Calculated properties

PBEsol predicts that the band of the Hf-O stretch of OH bonded to Hf and Zn (one mode per cell) at the reacting site after the step Hf-O-H* + ZnEt2 → Hf-O-ZnEt* + C2H6 (earlier: HfCl4 binds at O-H and loses Cl as HCl, then H2O replaces the grafted group's Cl with OH, releasing HCl (three times)) on hydroxylated (101) face of α-cristobalite SiO2 with 4.9 OH nm⁻² present as single silanols (supercell cross-section 1.6 nm²) (remark: not checked against measurements; another conformer than in r2SCAN+rVV10; the product may have lower forms; rough, from few k-points) has an infrared intensity per cell, sum of the two in-plane polarizations of 240 km/mol. PBEsol predicts that the band of the umbrella of CH3 bonded to O (3 modes per cell) at the reacting site after the step Si-H* + Hf(OMe)4 → Si-Hf(OMe)3* + MeOH on hydrogen-terminated silicon (100)-(2×1) with one hydrogen atom at each end of every dimer (supercell cross-section 1.2 nm²) (remark: not checked against measurements; the product may have lower forms) has an out-of-plane IR intensity per cell of 0.9 km/mol. rev-vdW-DF2 predicts that the band of the wag of NH2 bonded to two Ru (one mode per cell) at the reacting site before the step NH2* → NH* + H* (earlier: NH2 is adsorbed alone) on bare Ru(0001) (1.0 nm² cell) (remark: not checked against measurements) has an out-of-plane IR intensity per cell of 0.0 km/mol. PBEsol gives the band of the C-C stretch of CH3 bonded to C (mixed with the N-C stretch of CH2 bonded to C and N; Si-N stretch of NH bonded to Hf and Si; the lower in wavenumber of 2 such; 2 modes per cell) at the reacting site after the step N-H* + Hf(NEtMe)4 → N-Hf(NEtMe)3* + HNEtMe on β-Si3N4(0001) with 6.0 NH2 and 6.0 NH per nm² (1.5 nm² cell) (remark: not checked against measurements; the product may have lower forms) an out-of-plane IR intensity per cell of 17 km/mol.